Simulation summary

compound  space group  method  result
YNbPt2Sn2 intermetallic  Pmn2_1  r2SCAN  average Bader volume per Y atom 15.2 Å^3; average Bader volume per Nb atom 15.7 Å^3; average Bader volume per Pt atom 26.8 Å^3; average Bader volume per Sn atom 23.7 Å^3
C8H16CuN4O2  P-1  r²SCAN+rVV10  average Bader volume per N atom 13.1 Å^3; average Bader volume per H atom 6.2 Å^3; average Bader volume per Cu atom 11.8 Å^3; average Bader volume per C atom 7.8 Å^3; average Bader volume per O atom 18.5 Å^3
Ba2LaGeS5  Cmc21  r²SCAN+rVV10  average Bader volume per Ba atom 26.6 Å^3; average Bader volume per La atom 21.5 Å^3; average Bader volume per Ge atom 16.0 Å^3; average Bader volume per S atom 31.4 Å^3
SrCu2In3 intermetallic  Cmcm  r2SCAN  average Bader volume per Sr atom 21.9 Å^3; average Bader volume per Cu atom 17.1 Å^3; average Bader volume per In atom 26.0 Å^3